First-principles data

ZnBe2Cl6 (Ibam) / r²SCAN+rVV10 / static ε_r: 3.9
monoclinic Na5AgGe2S7 (C2/c) / r2SCAN meta-GGA / static ε_r: 9.9
orthorhombic KAuS (Cmcm) / r²SCAN+rVV10 / static ε_r: 8.2
rhombohedral Ce5Sm2O13 (R3m) / r2SCAN meta-GGA / static ε_r: 24.3
γ-tellurium dioxide (P2_12_12_1) / r2SCAN meta-GGA / static ε_r: 15.2 [observed: TeO2 (P41212): static permittivity 23.4 (single crystal, 298 K)]
Cs6HTe2F (Fm-3m) / r²SCAN+rVV10 / static ε_r: 10.5
Na6ZnS4 (P63mc) / r²SCAN+rVV10 / static ε_r: 7.7
KSbP2Se6 (P21) / r²SCAN+rVV10 / static ε_r: 22.3
rhombohedral sodium orthoniobate (Na3NbO4) (R3m) / r2SCAN meta-GGA / static ε_r: 16.4
orthorhombic potassium trithiostannate (K2SnS3) (Cmc2_1) / r²SCAN+rVV10 / static ε_r: 8.1
cubic RhPSe (P2_13) / r2SCAN meta-GGA / static ε_r: 20.6
orthorhombic Li2MgGeS4 (Pmn2_1) / r2SCAN meta-GGA / static ε_r: 6.6
α-tin monosulfide (Pnma) / r²SCAN+rVV10 / static ε_r: 28.6 [observed: static permittivity 32 (orthorhombic, distorted NaCl)]
trigonal ScCuAsI (P-3m1) / r2SCAN meta-GGA / static ε_r: 14.7
trigonal Na2Zr(OH)6 (P-3) / r²SCAN+rVV10 / static ε_r: 7.2
CsLi2BN2 (I4/mmm) / DFT (PBEsol) / static ε_r: 15.2